Calculations on TaVNi6 [Pmm2] ((1+1) SL) with PET-OMat-S (machine-learned potential) yield a formation energy of -0.29 eV/atom.

Calculations on Cr2Ga [I4/mmm] with r²SCAN yield a volume of 12.3 Å³/atom.

Calculations on Fe2Pt2NiAuCu2 [P-4m2] ((2+2) SL) with SevenNet-l3i5 (machine-learned potential) yield a volume of 13.7 Å³/atom.

With r2SCAN+D3(BJ), we obtain for HfVTe4 [P-3m1] ((1+1) SL) an elastic constant C44 of 20.56 GPa and a largest spin moment on one atom of 1.747 μB.